PET-OMAD-S+D3(BJ) (machine-learned potential) run on ZnP2O6 [Cc], +2% biaxial strain in the (001) plane finished: total energy per atom referenced to zero strain = 2.722 meV atom⁻¹, ⟨σ_∥⟩ (tension positive) = 1.672 GPa